## amorphous HfO2 with 6.7×10¹⁴ OH/cm², reaction Hf(NO3)4 → Hf(NO3)3* + NO3* at a full inhibitor layer of butanethiol (bound by BuSH + OH* → C4H9S* + H2O; 3.3 per nm²), less one molecule per cell,, 1.19 nm² supercell
rev-vdW-DF2//r²SCAN+rVV10 results
remark: not checked against measurements; in the adsorbed product the ligand only bridges to the surface; one patch of a glass that a learned potential made
ΔE_rxn (separated reactants → adsorbed products): -1.04 eV

## amorphous MoO3 with an OH density of 4.1 nm⁻², as a model of native Mo oxide, H2O adsorbed on a full inhibitor layer of acetic acid (bound by AcOH + OH* → C2H3O2* + H2O; 4.1 per nm²), 1.46 nm² supercell
transition-state theory on HSE06-D3(BJ)//r²SCAN+rVV10 results
remark: r2SCAN+rVV10 missed its lab check on layers' densities and losses; one patch of a glass that a learned potential made
Arrhenius parameter Ea of molecular desorption at 250 °C: 0.27 eV
log10 of the first-order rate constant for molecular desorption in s⁻¹ at 150 °C: 11.8
log10 of the first-order rate constant for molecular desorption in s⁻¹ at 250 °C: 12.4
log10 of the first-order rate constant for molecular desorption in s⁻¹ at 350 °C: 12.8
log10 of the first-order rate constant for molecular desorption in s⁻¹ at 450 °C: 13.1